## a-SiO2 functionalized with OH at 4.1 groups/nm², I atom (in HfI2; bonded to Hf; one of 2 alike) of the adsorbed product of the step O-H* + O-HfI3* → (O)2HfI2* + HI (earlier: HfI4 binds at O-H and loses I as HI), θ = 0.69 nm⁻²
r²SCAN+rVV10 results
remark: one small patch, and a learned potential made the glass; the surface is metastable, as it has a lower form; the product may have lower forms
bond distance R(I–Hf): 2.69 Å
height relative to the topmost heavy atom of the surface before adsorption: 3.0 Å